{"compound": "GeSi13", "space_group": "R3m, #160", "system": "substitutional gallium impurity at the silicon site (site 5 of 13), 7.69% Ga", "method": "DFT (PBE)", "lattice constant a [Å]": 3.880, "lattice constant c [Å]": 67.34, "mean distance from the doped site to its 4 nearest neighbours [Å]": 2.453, "change in volume per atom [%]": 1.292}
{"compound": "TiSi2 (titanium disilicide)", "space_group": "C2/c, #15", "system": "substitutional arsenic impurity at the silicon site (12-fold site), 1 in 20", "method": "DFT (PBE)", "density of states within about 0.4 eV of the Fermi level [states/eV per atom]": 0.313}
{"compound": "PtLi (11-20) surface", "space_group": "P-6m2, #187", "system": "8.3 Å film", "method": "MACE-MPA-0 (machine-learned potential)", "surface energy [J/m2]": 1.5}
{"compound": "In3AlGaP5", "space_group": "Cm", "system": "(010) surface, 6.0 Å film", "method": "PET-OMat-S (machine-learned potential)", "surface energy [J/m2]": 0.7}